Computed values

Within CCSD(T)//ωB97X-D3(BJ), gaseous ReS (name: rhenium monosulfide) (remark: not checked against measurements; a ground state's spin is unsure) is found to have a vertical ionization energy of 7.98 eV and an adiabatic ionisation potential (AIP) of 7.94 eV. gaseous AlCl2(OiPr) (name: dichloro(isopropoxo)aluminium) was studied in ωB97M-V//ωB97X-D3(BJ) (remark: not checked against measurements), where its vertical ionization energy equals 10.68 eV, its adiabatic ionisation potential (AIP) equals 9.80 eV, its EA_adiab equals 0.82 eV and its vertical detachment energy of the anion equals 2.20 eV. gaseous Ga(NCO)2 (name: bis(isocyanato)gallium) was studied in r2SCAN-D4//ωB97X-D3(BJ) (remark: not checked against measurements), where its vertical ionization energy equals 9.02 eV, its adiabatic ionisation potential (AIP) equals 8.17 eV, its vertical electron affinity (VEA) equals 2.37 eV, its EA_adiab equals 3.03 eV and its vertical detachment energy of the anion equals 3.62 eV. Within PBE0-D3(BJ)//ωB97X-D3(BJ), gaseous Ag(OH) (name: hydroxosilver) (remark: not checked against measurements) is found to have a vertical ionization energy of 9.07 eV, an adiabatic ionisation potential (AIP) of 8.85 eV, a vertical electron affinity (VEA) of 1.07 eV, an EA_adiab of 1.15 eV and a vertical detachment energy of the anion of 1.22 eV. Within r2SCAN-D4//ωB97X-D3(BJ), gaseous SiCl(NMe2) (name: chloro(dimethylamido)silicon) (remark: not checked against measurements) is found to have a vertical ionization energy of 8.80 eV, an adiabatic ionisation potential (AIP) of 8.31 eV, an EA_adiab of 0.37 eV and a vertical detachment energy of the anion of 1.31 eV. Within B2GP-PLYP-D3(BJ)//ωB97X-D3(BJ), gaseous NbO(NH2) (name: amidooxoniobium) (remark: not checked against measurements) is found to have a vertical ionization energy of 6.95 eV, an adiabatic ionisation potential (AIP) of 6.73 eV and a vertical electron affinity (VEA) of 0.76 eV. gaseous SiHMe(OEt) (name: ethoxohydrido(methyl)silicon) was studied in CCSD(T)//ωB97X-D3(BJ) (remark: not checked against measurements), where its vertical ionization energy equals 7.49 eV, its adiabatic ionisation potential (AIP) equals 6.35 eV, its vertical electron affinity (VEA) equals 0.40 eV, its EA_adiab equals 1.10 eV and its vertical detachment energy of the anion equals 1.82 eV. Within r2SCAN-D4//ωB97X-D3(BJ), gaseous Ga(OMe) (name: methoxogallium) (remark: not checked against measurements) is found to have a vertical ionization energy of 9.15 eV and an adiabatic ionisation potential (AIP) of 8.95 eV. Within CCSD(T)//ωB97X-D3(BJ), gaseous SnMeBr3 (name: tribromo(methyl)tin) (remark: not checked against measurements) is found to have a vertical ionization energy of 10.58 eV, an adiabatic ionisation potential (AIP) of 9.93 eV, a vertical electron affinity (VEA) of 0.61 eV, an EA_adiab of 1.90 eV and a vertical detachment energy of the anion of 3.02 eV. Within CCSD(T)//ωB97X-D3(BJ), gaseous BMeBr2 (name: dibromo(methyl)borane) is found to have a vertical ionization energy of 10.56 eV and an adiabatic ionisation potential (AIP) of 10.19 eV. gaseous ZnMe(hfac) (name: (hexafluoroacetylacetonato)(methyl)zinc) was studied in B2GP-PLYP-D3(BJ)//ωB97X-D3(BJ) (remark: not checked against measurements), where its vertical ionization energy equals 10.17 eV, its adiabatic ionisation potential (AIP) equals 9.63 eV, its vertical electron affinity (VEA) equals 1.15 eV, its EA_adiab equals 1.69 eV and its vertical detachment energy of the anion equals 2.08 eV. Within B2GP-PLYP-D3(BJ)//ωB97X-D3(BJ), gaseous Sc(OH)2 (name: dihydroxoscandium) (remark: not checked against measurements) is found to have a vertical ionization energy of 6.13 eV, an adiabatic ionisation potential (AIP) of 6.04 eV, a vertical electron affinity (VEA) of 0.57 eV, an EA_adiab of 0.63 eV and a vertical detachment energy of the anion of 0.62 eV. gaseous AlCl2(OH) (name: dichloro(hydroxo)aluminium) was studied in B2GP-PLYP-D3(BJ)//ωB97X-D3(BJ) (remark: not checked against measurements), where its vertical ionization energy equals 11.93 eV, its adiabatic ionisation potential (AIP) equals 11.19 eV, its EA_adiab equals 0.87 eV and its vertical detachment energy of the anion equals 2.20 eV. Within B2GP-PLYP-D3(BJ)//ωB97X-D3(BJ), gaseous PtBr3 (name: platinum tribromide) (remark: not checked against measurements) is found to have a vertical ionization energy of 9.80 eV, an adiabatic ionisation potential (AIP) of 9.50 eV, a vertical electron affinity (VEA) of 3.84 eV, an EA_adiab of 3.98 eV and a vertical detachment energy of the anion of 4.08 eV. gaseous Si(NMe2)3 (name: tris(dimethylamido)silicon) was studied in PBE0-D3(BJ)//ωB97X-D3(BJ) (remark: not checked against measurements), where its vertical ionization energy equals 6.09 eV, its adiabatic ionisation potential (AIP) equals 4.98 eV, its vertical electron affinity (VEA) equals -0.04 eV, its EA_adiab equals 0.90 eV and its vertical detachment energy of the anion equals 1.64 eV. gaseous TiCpH2 (name: (cyclopentadienyl)dihydridotitanium) was studied in ωB97M-V//ωB97X-D3(BJ) (remark: not checked against measurements), where its vertical ionization energy equals 7.57 eV, its IP_ad (cation rearranges during geometry optimization) equals 6.36 eV, its vertical electron affinity (VEA) equals 0.69 eV, its EA_adiab equals 0.98 eV and its vertical detachment energy of the anion equals 1.14 eV.